We ran r2SCAN molecular dynamics on a primary B recoil in boron nitride (F-43m, cubic) (bonded to 4 N, 184-atom cell at 0 K, kicked along [-1 1 0.2], 43° from pointing at a bonded neighbour, on a line that passes 0.3 Å from the B atom 2.5 Å ahead, one trajectory after a recoil of 117 eV) and found that its instantaneous KE of the primary recoil (t = 257.2 fs) is 0.60 eV. We ran r2SCAN molecular dynamics on a primary Al recoil in aluminium arsenide (F-43m, cubic) (bonded to 4 As, 144-atom cell at 0 K, kicked along [0.27 -0.77 1], 48° from pointing at a bonded neighbour, on a line that passes 1.0 Å from the Al atom 3.9 Å ahead, one trajectory after a recoil of 10.9 eV) and found that its instantaneous KE of the primary recoil (t = 3.84 fs) is 10.41 eV, its instantaneous KE of the primary recoil (t = 5.14 fs) is 10.06 eV, its instantaneous KE of the primary recoil (t = 7.82 fs) is 9.17 eV, its instantaneous KE of the primary recoil (t = 10.64 fs) is 8.19 eV, its instantaneous KE of the primary recoil (t = 16.74 fs) is 6.97 eV and its instantaneous KE of the primary recoil (t = 24.86 fs) is 6.22 eV. We ran r2SCAN molecular dynamics on a primary N recoil in disilicon dinitride oxide (sinoite structure, axes c < b < a, bonded to 3 Si, 200-atom cell at 0 K, kicked about 3° off [001], 63° from pointing at a bonded neighbour, on a line that passes 0.2 Å from the N atom 4.8 Å ahead, one trajectory after a recoil of 61.6 eV) and found that its instantaneous KE of the primary recoil (t = 2.32 fs) is 57.33 eV, its instantaneous KE of the primary recoil (t = 3.5 fs) is 54.33 eV, its instantaneous KE of the primary recoil (t = 5.12 fs) is 49.75 eV, its instantaneous KE of the primary recoil (t = 7.69 fs) is 32.77 eV, its instantaneous KE of the primary recoil (t = 11.58 fs) is 10.27 eV and its instantaneous KE of the primary recoil (t = 17.21 fs) is 8.14 eV. When a primary W recoil in tungsten(IV) selenide (2H polytype, bonded to 6 Se, 150-atom cell at 0 K, at r2SCAN+rVV10's lattice, kicked along [-1 0.52 0.48 0.11], 36° from pointing at a bonded neighbour, on a line that passes 0.9 Å from the W atom 3.2 Å ahead, one trajectory after a recoil of 51.4 eV) is calculated with r2SCAN molecular dynamics, the instantaneous KE of the primary recoil (t = 93.1 fs) is 1.75 eV, the instantaneous KE of the primary recoil (t = 145.42 fs) is 1.76 eV, the instantaneous KE of the primary recoil (t = 210.86 fs) is 0.55 eV, the instantaneous KE of the primary recoil (t = 317.23 fs) is 0.71 eV, the instantaneous KE of the primary recoil (t = 469.17 fs) is 0.34 eV and the instantaneous KE of the primary recoil (t = 703.79 fs) is 0.42 eV. When a primary Sb recoil in diantimony tritelluride (tetradymite structure, bonded to 6 Te, 140-atom cell at 0 K, at r2SCAN+rVV10's lattice, kicked about 3° off [0001], 53° from pointing at a bonded neighbour, on a line that passes 2.2 Å from the Te atom 4.8 Å ahead, one trajectory after a recoil of 4.38 eV) is calculated with r2SCAN molecular dynamics, the instantaneous KE of the primary recoil (t = 82.1 fs) is 0.54 eV, the instantaneous KE of the primary recoil (t = 119.6 fs) is 0.18 eV, the instantaneous KE of the primary recoil (t = 172.1 fs) is 0.22 eV, the instantaneous KE of the primary recoil (t = 254.6 fs) is 0.36 eV, the instantaneous KE of the primary recoil (t = 382.1 fs) is 0.02 eV and the instantaneous KE of the primary recoil (t = 577.1 fs) is 0.04 eV.